When Ge$_{13}$C$_{3}$ (Cm, No. 8) is calculated with MACE-MPA-0 (machine-learned potential) (remark: without LO-TO splitting), the highest-frequency Γ mode without LO–TO splitting is 497 cm⁻¹. We ran DFT-LDA on rock-salt YTe (remark: without LO-TO splitting) and found that its highest-frequency Γ mode without LO–TO splitting is 183 cm⁻¹. When HfZrTiSe6 (P3m1) is calculated with MACE-MPA-0 (machine-learned potential) (remark: without LO-TO splitting), the highest-frequency Γ mode without LO–TO splitting is 222 cm⁻¹. When V$_{2}$SeTe (C2/m, No. 12) is calculated with MACE-MPA-0 (machine-learned potential) (remark: without LO-TO splitting), the highest-frequency Γ mode without LO–TO splitting is 229 cm⁻¹. When an ultrathin sheet of PtSe$_{2}$ (+1.5% biaxial strain in its plane) is calculated with DFT (PBEsol) (remark: without LO-TO splitting), the highest-frequency Γ mode without LO–TO splitting is 229 cm⁻¹. We ran DFT (PBEsol) on ScInAl$_{2}$N$_{4}$ (P3m1, No. 156) (at 4.5 GPa) (remark: without LO-TO splitting) and found that its highest-frequency Γ mode without LO–TO splitting is 774 cm⁻¹. We ran PET-OMAD-S (machine-learned potential) on YAlN2 (R3m) (remark: without LO-TO splitting) and found that its highest-frequency Γ mode without LO–TO splitting is 703 cm⁻¹. When Pb$_{3}$ZrSn$_{2}$O$_{9}$ (Cmmm, No. 65) is calculated with SevenNet-0 (machine-learned potential) (remark: without LO-TO splitting), the highest-frequency Γ mode without LO–TO splitting is 759 cm⁻¹. When Zr$_{2}$CO (R-3m, No. 166) is calculated with MACE-MPA-0 (machine-learned potential) (remark: without LO-TO splitting), the highest-frequency Γ mode without LO–TO splitting is 531 cm⁻¹. We ran PET-MAD-S 1.6+D3(BJ) (machine-learned potential) on ferroelectric LiTaO3 (R3c) (-1.5% uniaxial strain along [11-20]) (remark: without LO-TO splitting) and found that its highest-frequency Γ mode without LO–TO splitting is 916 cm⁻¹. We ran DFT (PBEsol) on sobolevskite (PdBi) (P63/mmc) (on the lattice of PdTe) (remark: without LO-TO splitting) and found that its highest-frequency Γ mode without LO–TO splitting is 200 cm⁻¹. When K$_{2}$PbAs$_{2}$ (Ibam, No. 72) is calculated with r2SCAN meta-GGA (remark: without LO-TO splitting), the highest-frequency Γ mode without LO–TO splitting is 195 cm⁻¹.